Calculated properties

We ran vdW-DF-C09 on Al12CuAgIr2 (P3m1, No. 156) (at 5 GPa) and found that its mean density of states in a window of roughly ±0.4 eV centred on E_F is 0.341 states/eV per atom.

We ran DFT-LDA on Au2ZnIn (P-6m2) (at 0.5 GPa) and found that its mean density of states in a window of roughly ±0.4 eV centred on E_F is 0.333 states/eV per atom.

We ran LDA (VWN) on Ir6Li6Zn2SnGe (Fmm2) and found that its mean density of states in a window of roughly ±0.4 eV centred on E_F is 0.422 states/eV per atom.

We ran DFT (PBEsol) on Zr3HfSe8 (Cmmm, No. 65) (remark: doubtful) and found that its mean density of states in a window of roughly ±0.4 eV centred on E_F is 0.427 states/eV per atom.

When PbSiCSn (Cm, No. 8) (at 0.5 GPa) is calculated with AM05, the mean density of states in a window of roughly ±0.4 eV centred on E_F is 0.326 states/eV per atom.

When Zr6HfCN6 (Cm, No. 8) (+1.5% equibiaxial strain in (100)) is calculated with DFT (PBE), the mean density of states in a window of roughly ±0.4 eV centred on E_F is 0.302 states/eV per atom.

When RuMoN2 (P-3m1, No. 164) is calculated with DFT (PBE) (remark: doubtful: the cells may differ in a second way, such as a distortion that only some of them made, so their differences needn't come from the stated change), the mean density of states in a window of roughly ±0.4 eV centred on E_F is 0.753 states/eV per atom and the total-energy difference E − E(ordered Cmc21) is 32.71 meV per atom.

When Ti3ZrGe4Si4 (C2, No. 5) (+1% uniaxial strain parallel to [001]) is calculated with r²SCAN+rVV10, the mean density of states in a window of roughly ±0.4 eV centred on E_F is 0.348 states/eV per atom.

We ran optB88-vdW on Nb3WS7Se (P3m1, No. 156) (+1% equibiaxial strain in (0001)) (remark: doubtful) and found that its mean density of states in a window of roughly ±0.4 eV centred on E_F is 0.542 states/eV per atom.

When Pt6Si5 (P21/m, No. 11) (uniaxially strained by -3% along [010], zero transverse strain) is calculated with r2SCAN meta-GGA, the mean density of states in a window of roughly ±0.4 eV centred on E_F is 0.138 states/eV per atom, the strain energy is 11.54 meV per atom and the uniaxial stress (tension positive) is -8.279 GPa.

When PdIrMn2 (C2/m, No. 12) (+2% equibiaxial strain in (001)) is calculated with DFT (PBE), the mean density of states in a window of roughly ±0.4 eV centred on E_F is 0.939 states/eV per atom and the max. atomic spin moment m_s is 3.246 μ_B.

We ran AM05 on Nb6TaP7 (R-3m, No. 166) and found that its mean density of states in a window of roughly ±0.4 eV centred on E_F is 0.706 states/eV per atom.

When Pb2Cd3ZnSe6 (P4/mmm) is calculated with TPSS, the mean density of states in a window of roughly ±0.4 eV centred on E_F is 0.176 states/eV per atom.

When Ti2Hf4C3N3 (Pm, No. 6) (under +4.5% shear between [001] and [010]) is calculated with DFT (PBEsol), the mean density of states in a window of roughly ±0.4 eV centred on E_F is 0.269 states/eV per atom, the strain energy is 14.30 meV per atom and the shearing stress (τ) is 9.118 GPa.

We ran r2SCAN meta-GGA on Ir2Ag3LiO6 (C2/m, No. 12) and found that its mean density of states in a window of roughly ±0.4 eV centred on E_F is 0.386 states/eV per atom, its spin polarisation in the vicinity of the Fermi level is -67.04 % and its max. atomic spin moment m_s is 0.615 μ_B.

When Ru3RhAl4 (P4/mmm) (P4/mmm order with 50% unlike pairs) is calculated with DFT (PBEsol) (remark: doubtful), the mean density of states in a window of roughly ±0.4 eV centred on E_F is 0.587 states/eV per atom.